| Formula | System | Method | Remark | Segregation energy from interstitial solution in bulk copper to the energetically most favourable site (negative if bound) [eV] |
|---|---|---|---|---|
| O at the Σ11 (332)[1-10] symmetric tilt grain boundary in fcc Cu | one solute atom per 1.20 nm² | PBEsol | the same calculation in r2SCAN missed its lab check | -1.06 |